DFT results

Q: What does r2SCAN + SOC give for orthorhombic TaIrS4 in Pmn2_1?
A: The valence-band spin splitting is 1 meV, the spin-orbit-induced spin splitting in the conduction band is 10 meV and the spin-splitting strength α in the conduction band is 0.14 eV Å.